Simulation summary

Q: What does AM05 give for Sr substituting for Ca (Sr(Ca)) in CaB2H8 [P4_2/m] (site fraction 1/4)?
A: The substitution energy is -0.2 eV.

Task: estimate the DFT (PBEsol) result for HgAg2GeSe4 [I-42m].
Answer: shear modulus (Hill average) 14.59 GPa, Young's modulus (Hill average) 40.29 GPa, elastic constant C11 67.34 GPa, elastic constant C12 50.10 GPa, elastic constant C13 51.00 GPa and elastic constant C33 67.80 GPa

Q: What does r2SCAN+D3(BJ) give for HfPt4S4Se6 [Cm]?
A: The lattice constant a is 30.94 Å, the lattice constant b is 3.647 Å and the lattice constant c is 5.731 Å.

Q: What does HSE06 hybrid DFT give for HgZn3S3Se [R3m]?
A: The volume is 22 Å³/atom.